Formula & Space group & Method & Computed onset above band gap [eV] & Onset of direct absorption at 10 per μm [eV] & Direct absorption at 589 nm [per μm] & Efficiency of an ideal solar cell 0.5 μm thick by direct absorption [%] \\
\hline
MgV4O8 & Pm & r2SCAN+U shifted to the HSE06 gap & 0.09 & 1.83 & 30 & 29.4 \\